Simulation summary

SCAN run on (10-11)-oriented burnt lime surface [P6₃/mmc], film thickness 8.3 Å finished: calculated band-gap energy = 2.60 eV [measured: bulk CaO (Fm-3m): band gap 6.9 eV (direct, from optical data)]
DFT-LDA run on CaCoF4 [I41/a], (001) surface, 8.2 Å film finished: calculated band-gap energy = 0.42 eV